DFT results

| Formula | Space group | Case | Method | Energy of formation [eV] |
|---|---|---|---|---|
| In2GaAlO6 | P-6m2, no. 187 | neutral oxygen vacancy (next to 1 Al), 30-atom cell, from the pure elements | SevenNet-0 (machine-learned potential) | 4.5 |
| ZnS | Cm | neutral S vacancy (site 3 of 5), 30-atom cell, S-rich | PBEsol | 3.7 |